DFT results

1. GaK3F6 (space group Fm-3m): DFT-PBE net magnetic moment μ 0.00 μ_B/atom
2. KZnSb5O12 (space group C2/m): DFT-r2SCAN net magnetic moment μ 0.00 μ_B/atom